First-principles data

carborundum (SiC) (space group F-43m), Sn substituting for Si at the C core of a 90° Shockley partial, Burgers vector 1/6⟨112⟩, line along ⟨110⟩, glide plane (111), core structure: glide set, with the double-period reconstruction, one defect per 12.3 Å of line by DFT (r2SCAN) => distance from Sn to its nearest atom (in the bulk, charge 0) 2.09 Å, Löwdin charge of Sn (in the bulk, charge 0) 1.09 e, relaxation volume (in the bulk, charge 0) 9.6 Å³